Simulation summary

Within DFT (r2SCAN), Ta3Mn [P4/mmm] is found to have a rigidity modulus of 84.1 GPa, a Young's modulus E of 224 GPa, a Poisson's coefficient ν of 0.33, a D_calc of 15.4 g cm⁻³, a B of 220 GPa and a universal anisotropy index A^U of 0.09.
orthorhombic HfAuSi [Pnma] was studied in DFT (r2SCAN), where its Hf 5d PDOS per atom integrated over occupied states equals 3.3, its normalized first moment of the occupied Hf 5d projected density of states about EF equals -2.83 eV, its Au 5d PDOS per atom integrated over occupied states equals 9.5, its normalized first moment of the occupied Au 5d projected density of states about EF equals -6.30 eV, its Si 3p PDOS per atom integrated over occupied states equals 3.2 and its normalized first moment of the occupied Si 3p projected density of states about EF equals -4.30 eV.